Calculated properties

When N interstitial at the Σ5 (310)[001] symmetric tilt GB in fcc Cu (40-site bicrystal, 3.6 Å wide at its narrowest, GBs every 12 Å, one N atom per 0.20 nm² of GB, strained along the GB normal at 0 K with lateral lattice constants fixed, ε = 0 at the pristine bicrystal length, positive = tensile) is calculated with GGA-PBEsol, the stress along the loading direction at 0% strain is -4.4 GPa, the stress along the loading direction at 3% strain is 1.6 GPa, the stress along the loading direction at 6% strain is 6.7 GPa, the stress along the loading direction at 9% strain is 9.6 GPa, the stress along the loading direction at 12% strain is 12.3 GPa and the stress along the loading direction at 15% strain is 14.2 GPa.